First-principles data

Ba<sub>3</sub>SiSe<sub>5</sub> in I4/mcm, No. 140 by DFT (LDA) (remark: doubtful: it includes the strain energy of another functional's geometry) -> formation energy -1.57 eV per atom